Calculated properties

K2NiF4-type Rb2ZnF4 (space group I4/mmm) by GW (G₀W₀@HSE06) → theoretical band gap 8.70 eV
FeRh4ZnIn2 (space group P4/mmm) by PBEsol → volume 14.7 Å³ per atom
orthorhombic Ge2N2O (space group Cmc21, no. 36), +2% uniaxial strain along [010] by PBE0@PBE → theoretical smallest direct gap 5.095 eV
naldrettite (Pd2Sb) by PBEsol → elastic Debye temperature 266.2 K
tetragonal Ti2Rh2Co2ZnAl (space group P-4m2, no. 115) by SevenNet-0 (machine-learned potential) → bulk modulus 180 GPa
hexagonal MnI3 (manganese(III) iodide) (space group P63/mcm, no. 193) by rev-vdW-DF2 → net magnetic moment 1.00 μB per atom
tetragonal Rb5AgO2Se (space group P4/mmm, no. 123), on the lattice of Rb5AgO2Te by GW (G₀W₀@PBE) → theoretical smallest direct gap 2.462 eV
orthorhombic SrHfO3 (strontium hafnium oxide) (space group Cmcm, no. 63), +2% uniaxial strain along [100] by PET-OMAD-S (machine-learned potential) → energy relative to the unstrained cell 2.045 meV/atom, uniaxial stress, positive in tension 1.591 GPa